First-principles data

transition-state theory on r²SCAN+rVV10 predicts that the reaction O-H* + Ta(NMe2)5 → O-Ta(NMe2)4* + HNMe2 (Ta(NMe2)5 = pentakis(dimethylamido)tantalum) at a full inhibitor layer of acetic acid (bound by AcOH + OH* → C2H3O2* + H2O; 3.4 per nm²) on non-crystalline SiO$_{2}$ with 4.1 surface OH groups per square nanometer (1.45 nm² cell, gas at 10 Pa) (remark: not checked against measurements; one patch of a glass that a learned potential made; the slab has a lower form; with estimated vibrations) has a log10 of the net rate per site in s⁻¹, ignoring competing reactions (150 °C) of -14.4, a log10 of the net rate per site in s⁻¹, ignoring competing reactions (250 °C) of -12.6 and a log10 of the net rate per site in s⁻¹, ignoring competing reactions (350 °C) of -11.4.

transition-state theory on r²SCAN+rVV10 gives the reaction O-H* + Mo(cht)(CO)3 → O-Mo(CO)3(cht·H)* (Mo(cht)(CO)3 = tricarbonyl(cycloheptatriene)molybdenum) on β-Si$_{3}$N$_{4}$(0001) surface with OH and NH densities of 6.0 and 6.0 nm⁻², respectively (1.50 nm² cell, gas at 10 Pa) (remark: this method missed its lab check on sticking probabilities; the product can fall back, so it assumes a further step that takes 1 s; the slab has a lower form; with estimated vibrations) a log10 of the net rate per site in s⁻¹, ignoring competing reactions (150 °C) of -8.9, a log10 of the net rate per site in s⁻¹, ignoring competing reactions (250 °C) of -10.2, a log10 of the net rate per site in s⁻¹, ignoring competing reactions (350 °C) of -11.1 and a log10 of the net rate per site in s⁻¹, ignoring competing reactions (450 °C) of -11.7.

transition-state theory on HSE06-D3(BJ)//r²SCAN+rVV10 predicts that the reaction C6H6N* + H2 → aniline + H* at a full inhibitor layer of aniline (bound by aniline + OH* → C6H6N* + H2O; 3.9 per nm²) on non-crystalline Ta$_{2}$O$_{5}$ with 4.7 surface OH groups per square nanometer (1.27 nm² cell, gas at 10 Pa) (remark: r2SCAN+rVV10 missed its lab check on layers' densities and losses; one patch of a glass that a learned potential made; the loss may only thin the layer; the slab has a lower form) has a log10 of the net rate per site in s⁻¹, ignoring competing reactions (150 °C) of -12.8, a log10 of the net rate per site in s⁻¹, ignoring competing reactions (250 °C) of -9.9, a log10 of the net rate per site in s⁻¹, ignoring competing reactions (350 °C) of -7.9 and a log10 of the net rate per site in s⁻¹, ignoring competing reactions (450 °C) of -6.4.

transition-state theory on rev-vdW-DF2//r²SCAN+rVV10 predicts that the reaction O-H* + MoCp2H2 → O-MoH(C5H5)2* + H2 (MoCp2H2 = bis(cyclopentadienyl)dihydridomolybdenum) on TiN(111) ending in a complete oxygen layer at the would-be nitrogen sites, with every third O atom bonded to H (0.93 nm² cell, gas at 10 Pa) (remark: this method missed its lab check on sticking probabilities; from a constrained structure, not a true saddle; with estimated vibrations) has a log10 of the net rate per site in s⁻¹, ignoring competing reactions (150 °C) of -5.9, a log10 of the net rate per site in s⁻¹, ignoring competing reactions (250 °C) of -4.9, a log10 of the net rate per site in s⁻¹, ignoring competing reactions (350 °C) of -4.2 and a log10 of the net rate per site in s⁻¹, ignoring competing reactions (450 °C) of -3.7.